First-principles data

| crystal | space group | method | volume [Å³/atom] |
|---|---|---|---|
| Ba2LaTaO6 | C2/m | DFT-PBEsol | 16 |